First-principles data

MgZn7Se8 in F-43m, Rh on Mg's site, an ordered alloy by DFT (r2SCAN) => distance from the Rh atom to its nearest neighbour, Se (charge -1) 2.49 Å, displacement of the Rh atom from the lattice site (charge -1) 0.22 Å